According to r²SCAN, MgMnS4V [Imm2, orthorhombic] has a mean phonon frequency (Mg) of 256 cm-1, a mean phonon frequency (Mn) of 188 cm-1, a mean phonon frequency (V) of 206 cm-1 and a mean phonon frequency (S) of 232 cm-1.

At the r²SCAN level, AuO4Sb [Cc, monoclinic] shows a mean phonon frequency (Au) of 158 cm-1, a mean phonon frequency (Sb) of 222 cm-1 and a mean phonon frequency (O) of 453 cm-1.

At the r²SCAN+rVV10 level, B2O9S2 [C2, monoclinic] shows a mean phonon frequency (B) of 819 cm-1, a mean phonon frequency (S) of 695 cm-1 and a mean phonon frequency (O) of 579 cm-1.

At the r²SCAN level, MgO [R-3m, rhombohedral] shows a mean phonon frequency (Mg) of 347 cm-1 and a mean phonon frequency (O) of 444 cm-1.

According to r²SCAN, CsBO2 [R-3c] has a mean phonon frequency (Cs) of 64 cm-1, a mean phonon frequency (B) of 893 cm-1 and a mean phonon frequency (O) of 481 cm-1.

At the r²SCAN level, Sr10MgRu4O20 [I4/m] shows a mean phonon frequency (Sr) of 136 cm-1, a mean phonon frequency (Mg) of 359 cm-1, a mean phonon frequency (Ru) of 270 cm-1 and a mean phonon frequency (O) of 383 cm-1.

At the r²SCAN level, La2Cu2O5 [P42/m] shows a mean phonon frequency (La) of 139 cm-1, a mean phonon frequency (Cu) of 209 cm-1 and a mean phonon frequency (O) of 375 cm-1.

At the r²SCAN level, Ge2O5Sr [P-1, triclinic] shows a mean phonon frequency (Sr) of 156 cm-1, a mean phonon frequency (Ge) of 284 cm-1 and a mean phonon frequency (O) of 473 cm-1.

At the r²SCAN level, B-O5V2 [C2/c, monoclinic] shows a mean phonon frequency (V) of 352 cm-1 and a mean phonon frequency (O) of 457 cm-1.

At the r²SCAN level, BaDy2PdO5 [P4/mbm] shows a mean phonon frequency (Ba) of 102 cm-1, a mean phonon frequency (Dy) of 138 cm-1, a mean phonon frequency (Pd) of 216 cm-1 and a mean phonon frequency (O) of 386 cm-1.

At the r²SCAN level, ordered Mg0.5Cd0.5S [R-3m, rhombohedral] shows a mean phonon frequency (Mg) of 209 cm-1, a mean phonon frequency (Cd) of 95 cm-1 and a mean phonon frequency (S) of 211 cm-1.

According to r²SCAN, Bi2ZnSnO6 [P21/c] has a mean phonon frequency (Bi) of 96 cm-1, a mean phonon frequency (Zn) of 154 cm-1, a mean phonon frequency (Sn) of 208 cm-1 and a mean phonon frequency (O) of 365 cm-1.

At the r²SCAN level, Bi2FeHf2Pt [I-42d, tetragonal] shows a mean phonon frequency (Hf) of 122 cm-1, a mean phonon frequency (Fe) of 224 cm-1, a mean phonon frequency (Pt) of 120 cm-1 and a mean phonon frequency (Bi) of 114 cm-1.

According to r²SCAN+rVV10, SnGe2As3 [C2/m] has a mean phonon frequency of 164 cm-1, a Debye temperature of the mean phonon frequency of 315 K, a widest phonon gap of 12 cm-1, a zero point energy of 30.6 meV/atom and an isochoric specific heat at 298 K of 0.288 J/(g K).

At the r²SCAN+U level, Mn5O8 [C2/m, monoclinic] shows a mean phonon frequency (Mn) of 285 cm-1 and a mean phonon frequency (O) of 471 cm-1.

According to r²SCAN+U, NiCoGaO4 [P4122] has a mean phonon frequency (Ni) of 250 cm-1, a mean phonon frequency (Co) of 344 cm-1, a mean phonon frequency (Ga) of 247 cm-1 and a mean phonon frequency (O) of 503 cm-1.

At the r²SCAN level, NdSeF [P4/nmm] shows a mean phonon frequency (Nd) of 121 cm-1, a mean phonon frequency (Se) of 149 cm-1 and a mean phonon frequency (F) of 250 cm-1.

At the r²SCAN+U level, Li2NiW2O8 [P-1] shows a mean phonon frequency (Li) of 363 cm-1, a mean phonon frequency (Ni) of 210 cm-1, a mean phonon frequency (W) of 199 cm-1 and a mean phonon frequency (O) of 482 cm-1.

At the r²SCAN level, F4NaTl [P3121, trigonal] shows a mean phonon frequency (Na) of 173 cm-1, a mean phonon frequency (Tl) of 116 cm-1 and a mean phonon frequency (F) of 266 cm-1.

At the r²SCAN+U level, Ba3Fe2O9W [P-3m1, trigonal] shows a mean phonon frequency (Ba) of 115 cm-1, a mean phonon frequency (Fe) of 231 cm-1, a mean phonon frequency (W) of 196 cm-1 and a mean phonon frequency (O) of 396 cm-1.

At the r²SCAN level, AgO4PdRh [Imma, orthorhombic] shows a mean phonon frequency of 355 cm-1, a Debye temperature of the mean phonon frequency of 681 K, a widest phonon gap of 34 cm-1, a zero point energy of 66.0 meV/atom and an isochoric specific heat at 298 K of 0.350 J/(g K).

At the r²SCAN+U level, MnO8Sn2Sr2 [C2/m, monoclinic] shows a mean phonon frequency (Sr) of 144 cm-1, a mean phonon frequency (Mn) of 343 cm-1, a mean phonon frequency (Sn) of 205 cm-1 and a mean phonon frequency (O) of 438 cm-1.

At the r²SCAN level, Na2SnF6 [P42/mnm] shows a mean phonon frequency (Na) of 201 cm-1, a mean phonon frequency (Sn) of 217 cm-1 and a mean phonon frequency (F) of 292 cm-1.

At the r²SCAN level, CuGd3S7Si [P63, hexagonal] shows a mean phonon frequency (Gd) of 101 cm-1, a mean phonon frequency (Cu) of 148 cm-1, a mean phonon frequency (Si) of 397 cm-1 and a mean phonon frequency (S) of 253 cm-1.